{"compound": "H2Se adsorbed on amorphous HfO2 with 6.7 OH per nm²", "system": "coverage 0.84 per nm², intact", "method": "r2SCAN+rVV10", "remark": "one small patch, and a learned potential made the glass", "shortest Se_ads–Hf_surf bond distance [Å]": 3.19, "maximum change in Se–H bond length upon adsorption [Å]": 0.013}